Computed values

With r2SCAN ΔSCF on r2SCAN+rVV10 geometries, we obtain for a C atom (bonded to 3 H and Si; one of 6 alike) of intact adsorbed SiMe3(NHSiMe3) on bare Ru(0001) (coverage 0.99 per nm²) (remark: not checked against measurements; at best metastable, as a reacted form is lower; the hole is probably overscreened in this small cell; a charge-transfer final state, so the main line may lie higher) a core-level C 1s binding-energy shift (relative to C bonded to 3 H and Si in gaseous SiMe3(NHSiMe3), after adding the adsorbate-free surface's work function) of 0.18 eV and a final-state (screening) part of the C 1s shift (relative to C bonded to 3 H and Si in gaseous SiMe3(NHSiMe3), after adding the adsorbate-free surface's work function) of -1.05 eV.
Calculations on a C atom (in a molecule with no bond to the surface; bonded to 2 H, N and C; one of 2 alike) of intact adsorbed trimethyl(pyrrolidino)silane on silanol-terminated SiO2 (α-cristobalite, (101) face) with 4.9 single ≡Si–OH sites per nm² (coverage 0.61 per nm²) with r2SCAN ΔSCF on r2SCAN+rVV10 geometries (remark: not checked against measurements) yield a core-level C 1s binding-energy shift (relative to C bonded to 2 H, N and C in gaseous SiMe3(NC4H8)) of 0.20 eV, an initial-state part of the C 1s shift (relative to C bonded to 2 H, N and C in gaseous SiMe3(NC4H8)) of 0.87 eV and a final-state (screening) part of the C 1s shift (relative to C bonded to 2 H, N and C in gaseous SiMe3(NC4H8)) of -0.67 eV.
With r2SCAN ΔSCF on r2SCAN+rVV10 geometries, we obtain for a C atom (in C2F3O2; bonded to 2 O and C) of reacted CF3COOH (split into C2F3O2 (on Hf) and H (on O)) on amorphous HfO2 with 6.7 OH groups/nm² (coverage 0.84 per nm²) (remark: not checked against measurements; one small patch, and a learned potential made the glass; other products may be lower; less sure, as electrons probably drifted into a level that the hole pulls down) a C 1s binding energy shift relative to C bonded to 2 O and C in gas-phase CF3COOH of -2.81 eV and a ΔBE_final-state(C 1s) vs. C bonded to 2 O and C in CF3COOH(g) of -1.82 eV.
Calculations on a C atom (in C8H10O2Ru; bonded to O and Ru, and to 3 Mo of the surface) of reacted tricarbonyl(2,3-dimethylbutadiene)ruthenium (split into C8H10O2Ru (on Mo and O) and CO (on Mo)) on Mo(110) with one threefold-site O atom per two top-layer Mo atoms (2×1 periodicity) (coverage 0.89 per nm²) with PBEsol ΔSCF on r2SCAN+rVV10 geometries (remark: not checked against measurements; other products may be lower) yield a C 1s core-level shift (CLS), vacuum-referenced by adding the adsorbate-free surface's work function, from the C with bonded neighbors O and Ru in gaseous Ru(dmbd)(CO)3 of -2.64 eV.
With HSE06 ΔSCF on r2SCAN+rVV10 geometries, we obtain for a C atom (bonded to 3 H and C; 2.7 Å above the adsorbate-free surface's top heavy atom) of intact adsorbed Ru(EtCp)2 on bare α-Al2O3(0001) (coverage 0.73 per nm²) (remark: not checked against measurements) a core-level C 1s binding-energy shift (relative to C bonded to 3 H and C in gaseous Ru(EtCp)2) of 0.39 eV.
With PBEsol ΔSCF on r2SCAN+rVV10 geometries, we obtain for a C atom (bonded to H and 2 C; one of 2 alike) of intact adsorbed benzene on bare Si(100), with buckled dimers (p(2×2)) (coverage 0.85 per nm²) (remark: not checked against measurements) a core-level C 1s binding-energy shift (relative to C bonded to H and 2 C in gaseous C6H6) of -1.29 eV.
Calculations on a C atom (in C4F6; bonded to F and 2 C; one of 2 alike) of reacted octafluorocyclobutane (split into C4F6 (on Ta) and 2 × F (on Ta)) on clean c-TaN(100) with a distorted structure (coverage 0.65 per nm²) with r2SCAN ΔSCF on r2SCAN+rVV10 geometries (remark: not checked against measurements; the thin slab distorts; the surface is metastable, as it has a lower form; the slab is probably too thin, so it may be 0.4 eV off; other products may be lower) yield a core-level C 1s binding-energy shift (relative to C bonded to 2 F and 2 C in gaseous C4F8, after adding the adsorbate-free surface's work function) of -5.95 eV, an initial-state part of the C 1s shift (relative to C bonded to 2 F and 2 C in gaseous C4F8, after adding the adsorbate-free surface's work function) of -1.97 eV and a final-state (screening) part of the C 1s shift (relative to C bonded to 2 F and 2 C in gaseous C4F8, after adding the adsorbate-free surface's work function) of -3.98 eV.
With r2SCAN ΔSCF, we obtain for molybdenum at the silicon position (Mo_Si) in 4H-CSi (4H polytype, charge +2, on the Si site with 4 C at 1.89 to 1.90 Å, atom: C with 3 Si at 1.93 to 1.94 Å and 1 Mo at 1.94 Å, 1.9 Å from the defect) (remark: such values missed their lab check) a C 1s binding energy shift with respect to the corresponding site in the pristine bulk of 1.27 eV, a C 1s BE shift referenced to the mean over C sites in the pristine host of 1.25 eV, a C 1s BE shift due to initial-state effects, relative to the same lattice site in the pristine bulk of 1.68 eV and a final-state contribution to the C 1s core-level shift relative to the same site in the perfect crystal of -0.41 eV.